Computed values

With r2SCAN+rVV10, we obtain for substitutional Zn at the Cu site of the coincident-site heterointerface between Al-terminated θ-phase CuAl<sub>2</sub>(001) and a two-layer graphene stack (ground-state site, one solute per 1.08 nm², 3:20 surface-cell ratio, relative rotation 15°, graphene under 3.5% and -0.4% strain) (remark: an idealized interface, with no sites tried inside the graphene) a r<sub>min</sub>(Zn–Al) measured from the solute of 2.55 angstrom, a r<sub>min</sub>(Zn–Cu) measured from the solute of 2.57 angstrom and a Voronoi cell volume of the Zn solute of 15.9 Å³.